DFT results

NaCdAs in Pnma, (001) surface, 4.0 Å film by DFT-PBEsol -> electron affinity 2.64 eV
strontium zincate (1 0 0) in Pna21, 9.4 Å film by vdW-DF-cx -> electron affinity 1.17 eV
RbSr2TaO5 (0 1 0) in Immm, 12.5 Å film by DFT-PBEsol -> electron affinity 2.82 eV
VMoF6 (10-10) in R-3, 7.4 Å film by HISS -> electron affinity 5.80 eV
lithium hexahydridoplatinate(IV) in Fm-3m, (1 1 1) face, 3.8 Å film by HISS -> electron affinity 1.97 eV
orthorhombic cadmium metastannate (1 0 0), 11.2 Å film by r2SCAN+rVV10 -> electron affinity 5.25 eV
InGa2BAs4 (0 1 0) in Cm, 9.8 Å film by HSE03 -> electron affinity 4.12 eV
AuInTe2 in Pccm, atomically thin sheet, 2 layers by r2SCAN+rVV10 -> electron affinity 4.30 eV
lithium metastannate (1 0 0) in Cmc21, 5.0 Å film by HSE06@PBE -> electron affinity 3.38 eV
antimony tritelluride in P-3m1, atomically thin sheet, 3 layers by SCAN+rVV10 -> electron affinity 4.38 eV
rubidium permanganate (0 0 1) in Pnma, 3.8 Å film by optPBE-vdW -> electron affinity 5.12 eV
SrHSBr (11-20) in P63mc, 11.7 Å film by rev-vdW-DF2 -> electron affinity 2.43 eV